DFT results

Formula	Symmetry	Case	Functional	Remark	Result
In4GaAlSb6	C2	Si substituting for In (site 2 of 4), 1 in 12	r2SCAN+rVV10+SOC	-	DOS near E_F (about ±0.4 eV) 0.386 states/eV per atom
Zr2TiIr2In3	Amm2	Nb substituting for Zr, 1 in 6	optB88-vdW	doubtful: it includes the strain energy of another functional's geometry	substitution energy E_sub 1.18 eV
Sr6NbO8	No. 139	chlorine dopant on an oxygen site (6-fold site), 1 out of 16	r2SCAN+D3(BJ)	-	DOS near E_F (about ±0.4 eV) 0.438 states/eV per atom
Ca4Ag2ZnGa	No. 166	(11-20) face, 12.8 Å thick	r²SCAN	-	DOS near E_F (about ±0.2 eV) 0.631 states/eV per atom
Ti2Sn	P63/mmc	Lu substituting for Sn, 1 in 12	r²SCAN	-	lattice parameter a 4.742 angstrom; cell length c 5.651 angstrom; average bond length at the dopant site (11 nearest neighbors) 3.002 angstrom; volume change per atom 1.055 %
Sr2SnO4	No. 138	chromium dopant on a tin site, 1 out of 4	RS-DDH	-	calculated highest occupied to lowest unoccupied eigenvalue gap 3.443 eV; net spin magnetic moment per cell 2 μ_B; max. atomic spin moment m_s 2.004 μ_B
ZnAl	P4/nmm	-	HSE	doubtful: it includes the strain energy of another functional's geometry	enthalpy of formation 0.03 eV/atom
ilmenite-type LiNbO3	-	phosphorus dopant on an oxygen site, 1 out of 24	HSE	-	substitution energy E_sub 6.39 eV
In5GaSb6	No. 5	-	MACE-MPA-0 (machine-learned potential)	-	modulus of rigidity (Hill average) 18.80 GPa; aggregate Young's modulus Y (VRH) 49.11 GPa; ν_H 0.306; H_V (empirical estimate) 2.838 GPa; aggregate compressional wave velocity V_P 3.518 km/s; transverse sound velocity v_t of the polycrystalline aggregate 1.859 km/s
SrPdSb	I41md	-	r2SCAN+SOC	-	DOS near E_F (about ±0.4 eV) 0.428 states/eV per atom
NaAu3ZrTe4	No. 215	neutral gold on the sodium site, 36 atoms/cell	HSE06+SOC	-	calculated widest gap in the density of states around E_F 1.286 eV; calculated highest occupied to lowest unoccupied eigenvalue gap 1.286 eV
TaCo2P2	P-3m1	As substituting for P, 1 in 12	r²SCAN	-	substitution energy E_sub 1.30 eV